## a-HfO$_2$ with an OH site density of 6.7 sites/nm², reaction [C2H5O]* + Hf(MeCp)2Me(OMe) → Me* + [C2H5O]Hf(MeCp)2(OMe) (Hf(MeCp)2Me(OMe) = methoxo(methyl)bis(methylcyclopentadienyl)hafnium) at a full inhibitor layer of ethanol (bound by EtOH + OH* → C2H5O* + H2O; 5.9 per nm²), 1.19 nm² surface unit cell
r²SCAN+rVV10 results
remark: one patch of a glass that a learned potential made
shorter reacting Hf-O distance at the transition state: 2.35 Å
longer of the two reacting Hf-O distances at the TS: 2.43 Å
shorter reacting C-Hf distance at the transition state: 2.42 Å
longer of the two reacting C-Hf distances at the TS: 2.56 Å